First-principles data

Rh3Y4Ge (No. 25) by r2SCAN → colour CIELAB (L*) 80, colour CIELAB (a*) 1, colour CIELAB (b*) 2, colour CIELAB (C*) 2
SnAgTi2 (No. 123) by r2SCAN → colour CIELAB (L*) 76, colour CIELAB (a*) 0.00, colour CIELAB (b*) 2, colour CIELAB (C*) 2
Zn3AgIr2 (No. 65) by r2SCAN → colour CIELAB (L*) 80, colour CIELAB (a*) -2, colour CIELAB (b*) 5, colour CIELAB (C*) 6
HoCoIn5 (P4/mmm) by r2SCAN → colour CIELAB (L*) 84, colour CIELAB (a*) -4, colour CIELAB (b*) 1, colour CIELAB (C*) 4
Ga3Co4Sc (No. 123) by r2SCAN → colour CIELAB (L*) 75, colour CIELAB (a*) 0.00, colour CIELAB (b*) 2, colour CIELAB (C*) 2
Bi4La8SbTe3 (No. 166) by r2SCAN+rVV10 → colour CIELAB (L*) 66, colour CIELAB (a*) 0.00, colour CIELAB (b*) -1, colour CIELAB (C*) 1
AuCu4 (No. 71) by r2SCAN → colour CIELAB (L*) 85, colour CIELAB (a*) 1, colour CIELAB (b*) 7, colour CIELAB (C*) 7
Ta2VW5 (I4/mmm) by r2SCAN → colour CIELAB (L*) 79, colour CIELAB (a*) 2, colour CIELAB (b*) 1, colour CIELAB (C*) 2
Pt2Ni2Mo (No. 12) by r2SCAN → colour CIELAB (L*) 87, colour CIELAB (a*) -1, colour CIELAB (b*) 0.00, colour CIELAB (C*) 1
Sn4PtPdSr2 (No. 38) by r2SCAN → colour CIELAB (L*) 73, colour CIELAB (a*) 1, colour CIELAB (b*) -3, colour CIELAB (C*) 3
Ta2Ni9Ga (P4/mmm) by r2SCAN → colour CIELAB (L*) 82, colour CIELAB (a*) 1, colour CIELAB (b*) 0.00, colour CIELAB (C*) 1
Mo3RuBe8 (P3m1) by r2SCAN → colour CIELAB (L*) 80, colour CIELAB (a*) 1, colour CIELAB (b*) -4, colour CIELAB (C*) 4
Sc6PTe3S2 (C2/m) by r2SCAN → colour CIELAB (L*) 66, colour CIELAB (a*) 4, colour CIELAB (b*) 14, colour CIELAB (C*) 15
Cu2Co3Ho (No. 191) by r2SCAN → colour CIELAB (L*) 80, colour CIELAB (a*) 0.00, colour CIELAB (b*) 2, colour CIELAB (C*) 2
CuNiCaSi (No. 160) by r2SCAN → colour CIELAB (L*) 76, colour CIELAB (a*) 5, colour CIELAB (b*) 11, colour CIELAB (C*) 12
Nb4AuGaC2 (P-6m2) by r2SCAN → colour CIELAB (L*) 76, colour CIELAB (a*) 4, colour CIELAB (b*) -3, colour CIELAB (C*) 5